At the r2SCAN level, La-doped Cu Σ5 (310)[001] symmetric tilt grain boundary (fcc) (areal solute density 1/0.81 nm⁻²) (remark: this method missed its lab check) shows a segregation energy at the preferred site with respect to the substitutional position in bulk Cu (negative = exothermic) of -2.64 eV.